{"compound": "InSb2P3S12", "space_group": "I-4", "method": "r2SCAN, static, by perturbation theory", "maximum static SHG coefficient for parallel polarizations [pm/V]": 49.04, "static powder d_eff [pm/V]": 35.90}
{"compound": "Sc3BiSb2", "space_group": "P-3m1", "method": "r2SCAN", "E_f [eV per atom]": -1.03}
{"compound": "VO", "space_group": "Pmmn", "system": "temperature: 300", "method": "Boltzmann equation in r2SCAN", "remark": "without scattering by spins", "mean phonon thermal conductivity at 300 K calculated with the r2SCAN functional [W/m-K]": 48.1, "minimum principal component of κ_ph(300 K) from the BTE at the r²SCAN level [W/m-K]": 37.48, "max/min LTC anisotropy at 300 K (DFT-r2SCAN + BTE)": 1.54}
{"compound": "Ge2As3P", "space_group": "Cm", "system": "temperature: 300", "method": "Boltzmann equation in PET-MAD, on a structure that the potential relaxed and DFT didn't", "mean LTC at 300 K (phonon Boltzmann equation, machine-learned force field) [W/m-K]": 9.87, "lattice thermal conductivity (LTC) along the highest-LTC direction, MLFF-based BTE, 300 K [W/m-K]": 14.55, "lattice thermal conductivity along the least conductive direction at 300 K (BTE, machine-learned potential) [W/m-K]": 1.46, "lattice thermal conductivity anisotropy ratio κ_max/κ_min at 300 K (BTE, machine-learned potential)": 9.96, "average lattice thermal conductivity without isotope scattering at 300 K from the Boltzmann transport equation with a machine-learned interatomic potential [W/m-K]": 10.01, "mode-averaged relative phonon linewidth ⟨Γ/ω⟩ (MLFF + BTE, 300 K) [%]": 0.87}
{"compound": "NaCaMgSbSe", "space_group": "P3m1", "method": "r2SCAN", "magnetic moment per atom [μB/atom]": 0.00}
{"compound": "LiC5", "space_group": "C2/m", "method": "r2SCAN", "bulk modulus B_0 [GPa]": 163}
{"compound": "AlCrV2O8", "space_group": "P-1", "method": "r2SCAN+U, with HSE06's ε∞", "highest zone-centre vibrational frequency including the LO shift [cm-1]": 1022, "Δn(0)": 3.70}
{"compound": "cubic ReO3(110)", "method": "r2SCAN", "work function [eV]": 6.42, "lab value": "ReO3 (Pm-3m): work function 6.75 eV (film, polycrystalline)"}
{"compound": "LiCuTiO3", "space_group": "R3c", "method": "HSE06", "computed band gap [eV]": 2.86}
{"compound": "Tc2Os3C(10-11)", "space_group": "P63/mmc", "method": "r2SCAN", "surface energy σ [J/m2]": 2.77}
{"compound": "CsIO3", "space_group": "R3m", "method": "r2SCAN+rVV10", "E_f [eV per atom]": -1.09, "lab value": "CsIO3 (phase not stated): formation enthalpy -525.9 kJ/mol, or -1.09 eV/atom (298 K)"}
{"compound": "Y2BC2", "space_group": "I4/mmm", "method": "PBEsol", "E_f [eV per atom]": -0.50}
{"compound": "KAuTe", "space_group": "P63/mmc", "method": "HSE06", "E_f [eV per atom]": -0.75}
{"compound": "ScZrTa2N4", "space_group": "P-3m1", "system": "(01-11) surface", "method": "r2SCAN", "work function [eV]": 3.01}
{"compound": "OF2", "space_group": "Imm2", "method": "HSE06", "computed band gap [eV]": 5.03}
{"compound": "1T-TaSe2", "method": "LDA", "magnetic moment per atom [μB/atom]": 0.00}
{"compound": "FePtSb6", "space_group": "C2/m", "system": "(010) surface, no spin", "method": "r2SCAN", "remark": "may be polar", "surface energy σ [J/m2]": 0.88}
{"compound": "antifluorite K2O", "space_group": "Fm-3m", "system": "temperature: 300", "method": "HSE06", "HSE06 BTE lattice thermal conductivity κ_L in the best-conducting direction at 300 K [W/m-K]": 3.70, "κ_L,avg (300 K, isotopically pure, BTE, HSE06) [W/m-K]": 3.72, "four-phonon scattering rate normalized to the total rate for heat-carrying phonons at 300 K (BTE at the HSE06 level) [%]": 19.0, "Λ at κ_cum/κ_L = 0.5 (HSE06 phonon BTE, 300 K) [nm]": 7.7, "300 K lattice thermal conductivity (LTC) along a from the Peierls–Boltzmann equation using HSE06 [W/m-K]": 3.70, "lattice thermal conductivity along the b axis at 300 K from the Boltzmann transport equation with HSE06 [W/m-K]": 3.70}
{"compound": "3R-CuAlO2", "method": "r2SCAN+U", "shear modulus [GPa]": 83, "Young's modulus [GPa]": 217}
{"compound": "Mg2PdSb", "space_group": "F-43m", "method": "r2SCAN", "V/N [Å³ per atom]": 19.6}
{"compound": "TlYSe4", "space_group": "I4/mcm", "method": "r2SCAN+rVV10", "E_f [eV per atom]": -1.06}
{"compound": "As2TeS2", "space_group": "C2", "method": "r2SCAN+rVV10", "E_f [eV per atom]": -0.04}
{"compound": "CaGdTiTaO7", "space_group": "Imma", "method": "HSE06", "computed E_g (direct) [eV]": 4.57}
{"compound": "Cs2KScB2O6", "space_group": "P21", "system": "temperature: 300", "method": "Boltzmann equation in PET-MAD, on a structure that the potential relaxed and DFT didn't", "relative weight of the Wigner coherence term in κ_lat at 300 K (BTE with an ML interatomic potential) [%]": 40.99, "MLIP-BTE ratio of four-phonon to total scattering for heat-conducting modes at T = 300 K [%]": 22.0, "phonon MFP at 50% of cumulative κ_L at 300 K from the Boltzmann transport equation with an MLIP [nm]": 9.0, "MLIP lattice thermal conductivity in the a direction at 300 K from the phonon BTE [W/m-K]": 0.68, "bb component of the lattice thermal conductivity tensor at 300 K (BTE with MLIP force constants) [W/m-K]": 0.64, "phonon thermal conductivity along the c axis at 300 K from the BTE with an ML potential [W/m-K]": 0.50}